formula; space group; functional; remark; result; measured
Ag2CdSiSe4; I-42m; DFT (PBEsol); -; "modulus of rigidity (Hill average) 15.54 GPa; Young's modulus (Voigt–Reuss–Hill average) 42.83 GPa; elastic stiffness coefficient c11 71.41 GPa; elastic stiffness coefficient c12 52.02 GPa; elastic stiffness coefficient c13 51.85 GPa"; -
Cu2HgSnSeS2Te; Cm; PET-OMAD-S (machine-learned potential); -; "modulus of rigidity (Hill average) 18.96 GPa; Young's modulus (Voigt–Reuss–Hill average) 51.53 GPa; polycrystalline Poisson's ratio ν (Hill average) 0.359; polycrystalline longitudinal sound velocity 3.698 km s⁻¹; speed of sound (shear waves, polycrystal) 1.735 km s⁻¹; Debye temperature derived from elastic moduli 202.6 K"; -
Co3Cu2Pd2Ni; P-4m2; EAM (force field); -; "modulus of rigidity (Hill average) 50.73 GPa; Young's modulus (Voigt–Reuss–Hill average) 136.5 GPa; elastic stiffness coefficient c11 178.8 GPa; elastic stiffness coefficient c12 130.2 GPa; elastic stiffness coefficient c13 130.6 GPa; elastic stiffness coefficient c33 185.6 GPa"; -
Mg2Pb2Zn3S7; Cm; MACE-MPA-0 (machine-learned potential); -; "modulus of rigidity (Hill average) 7.42 GPa; Young's modulus (Voigt–Reuss–Hill average) 21.01 GPa; polycrystalline Poisson's ratio ν (Hill average) 0.416; polycrystalline longitudinal sound velocity 3.476 km s⁻¹; speed of sound (shear waves, polycrystal) 1.320 km s⁻¹; Debye temperature derived from elastic moduli 153.3 K"; -
SrZnGe2O6; R-3; MACE-MPA-0 (machine-learned potential); -; "modulus of rigidity (Hill average) 47.01 GPa; Young's modulus (Voigt–Reuss–Hill average) 122.9 GPa; elastic stiffness coefficient c11 239.5 GPa; elastic stiffness coefficient c12 97.74 GPa; elastic stiffness coefficient c13 36.02 GPa; elastic stiffness coefficient c33 170.4 GPa"; -
Na6PO5Br; F-43m; DFT (PBEsol); -; "modulus of rigidity (Hill average) 15.58 GPa; Young's modulus (Voigt–Reuss–Hill average) 41.67 GPa; elastic stiffness coefficient c11 61.49 GPa; elastic stiffness coefficient c12 33.23 GPa; elastic stiffness coefficient c44 16.63 GPa"; -
In5AlP5Bi; P3m1; GFN1-xTB (tight binding); -; "modulus of rigidity (Hill average) 21.00 GPa; Young's modulus (Voigt–Reuss–Hill average) 56.38 GPa; elastic stiffness coefficient c11 91.96 GPa; elastic stiffness coefficient c12 44.71 GPa; elastic stiffness coefficient c13 40.42 GPa; elastic stiffness coefficient c33 101.7 GPa"; -
BaPbTeO6; P312; DFT (r2SCAN); -; "modulus of rigidity (Hill average) 34.77 GPa; Young's modulus (Voigt–Reuss–Hill average) 91.81 GPa; elastic stiffness coefficient c11 176.6 GPa; elastic stiffness coefficient c12 97.07 GPa; elastic stiffness coefficient c13 48.22 GPa"; -
Ni5ZnAl2; Cmmm; PET-OMat-S (machine-learned potential); -; "modulus of rigidity (Hill average) 81.73 GPa; Young's modulus (Voigt–Reuss–Hill average) 211.3 GPa; polycrystalline Poisson's ratio ν (Hill average) 0.293; polycrystalline longitudinal sound velocity 6.144 km s⁻¹; speed of sound (shear waves, polycrystal) 3.325 km s⁻¹; Debye temperature derived from elastic moduli 488.2 K"; -
Zn2PbSe4; I-42m; DFT (PBEsol); doubtful: differences from other cells or methods may come from unequal k-meshes, smearings or other settings; "modulus of rigidity (Hill average) 17.19 GPa; Young's modulus (Voigt–Reuss–Hill average) 43.44 GPa; elastic stiffness coefficient c11 41.14 GPa; elastic stiffness coefficient c12 20.56 GPa; elastic stiffness coefficient c13 25.96 GPa; elastic stiffness coefficient c33 53.65 GPa"; -
BeCd3S2Se2; R3m; PET-MAD-S 1.6+D3(BJ) (machine-learned potential); -; "modulus of rigidity (Hill average) 18.29 GPa; Young's modulus (Voigt–Reuss–Hill average) 49.82 GPa; elastic stiffness coefficient c11 81.38 GPa; elastic stiffness coefficient c12 44.26 GPa; elastic stiffness coefficient c13 43.84 GPa; elastic stiffness coefficient c33 123.0 GPa"; -
HfPtGe; Pnma; DFT (PBEsol); -; "modulus of rigidity (Hill average) 89.43 GPa; Young's modulus (Voigt–Reuss–Hill average) 232.8 GPa; polycrystalline Poisson's ratio ν (Hill average) 0.301; polycrystalline longitudinal sound velocity 4.580 km s⁻¹; speed of sound (shear waves, polycrystal) 2.442 km s⁻¹; Debye temperature derived from elastic moduli 319.3 K"; -
murdochite-type Mg6MnO8; -; PET-OMat-S (machine-learned potential); -; "modulus of rigidity (Hill average) 98.86 GPa; Young's modulus (Voigt–Reuss–Hill average) 238.5 GPa; elastic stiffness coefficient c11 244.3 GPa; elastic stiffness coefficient c12 80.99 GPa; elastic stiffness coefficient c44 112.3 GPa; polycrystalline Poisson's ratio ν (Hill average) 0.206"; -
VHg5Ag2; I4/mmm; PET-OMat-S (machine-learned potential); -; "modulus of rigidity (Hill average) 9.60 GPa; Young's modulus (Voigt–Reuss–Hill average) 27.28 GPa; elastic stiffness coefficient c11 66.60 GPa; elastic stiffness coefficient c12 55.80 GPa; elastic stiffness coefficient c13 51.98 GPa; elastic stiffness coefficient c33 64.69 GPa"; -
ordered Cd0.2Hg0.8Te; I-4; vdW-DF2; -; "modulus of rigidity (Hill average) 9.31 GPa; Young's modulus (Voigt–Reuss–Hill average) 25.02 GPa; elastic stiffness coefficient c11 36.55 GPa; elastic stiffness coefficient c12 20.03 GPa; elastic stiffness coefficient c13 23.09 GPa; elastic stiffness coefficient c33 33.35 GPa"; Cd0.2Hg0.8Te (alloy, F-43m): Young's modulus 48.1 GPa (single crystal, (111) face, Bridgman-grown)
Ta4TiV3Fe4; P2/m; PET-OMat-S (machine-learned potential); -; "modulus of rigidity (Hill average) 71.73 GPa; Young's modulus (Voigt–Reuss–Hill average) 191.3 GPa; polycrystalline Poisson's ratio ν (Hill average) 0.333; polycrystalline longitudinal sound velocity 5.061 km s⁻¹; speed of sound (shear waves, polycrystal) 2.530 km s⁻¹; Debye temperature derived from elastic moduli 349.2 K"; -